Simulation summary

With r2SCAN+rVV10, we obtain for the reaction Ir(MeCp)(chd) → C12H14Ir* + H* (by C-H scission; Ir(MeCp)(chd) = (1,3-cyclohexadiene)(methylcyclopentadienyl)iridium) at a full inhibitor layer of aniline (bound by aniline → C6H6N* + ½ H2; 5.4 per nm²), less one molecule per cell, on bare Cu(111) surface (1.48 nm² supercell) a Bader partial charge on the reacting C atom in the transition-state structure of -0.05 e and a Bader partial charge on the reacting H atom in the transition-state structure of -0.24 e.
Calculations on the reaction [C6H6N]* + Mo(MeCp)(CO)2(NO) → [C6H6N]Mo(MeCp)(CO)(NO)* + CO (Mo(MeCp)(CO)2(NO) = dicarbonyl(methylcyclopentadienyl)(nitrosyl)molybdenum) at a full inhibitor layer of aniline (bound by aniline → C6H6N* + ½ H2; 4.5 per nm²), less one molecule per cell, on pristine (100) surface of TiN (1.78 nm² supercell) with rev-vdW-DF2//r2SCAN+rVV10 (remark: not checked against measurements) yield a ΔE_rxn (separated reactants → adsorbed products) of 1.11 eV and a net reaction energy with reactants and products at infinite separation of 1.24 eV.
Calculations on the reaction Hf(NMe2)4 → C8H23HfN4* + H* (by C-H scission; Hf(NMe2)4 = tetrakis(dimethylamido)hafnium) at a full inhibitor layer of (dimethylamino)dimethyl(3,3,3-trifluoropropyl)silane (bound by SiMe2(C2H4CF3)(NMe2) → SiC6H13NF3* + CH3*; 1.3 per nm²) on bare W(110) (1.48 nm² cell) with optB88-vdW//r2SCAN+rVV10 (remark: not checked against measurements; the inhibitors move aside, over an unknown barrier) yield a ΔE_rxn (separated reactants → adsorbed products) of -0.95 eV.
Calculations on the reaction [C4H9S]* + HfCl4 → Cl* + [C4H9S]HfCl3* at a full inhibitor layer of butanethiol (bound by BuSH + OH* → C4H9S* + H2O; 3.8 per nm²) on hydroxylated monoclinic HfO2(-111), with 2.3 terminal OH and 2.3 bridging OH per nm² (1.31 nm² cell) with rev-vdW-DF2//r2SCAN+rVV10 (remark: not checked against measurements; in the adsorbed product the ligand only bridges to the surface) yield a ΔE_rxn (separated reactants → adsorbed products) of -1.35 eV.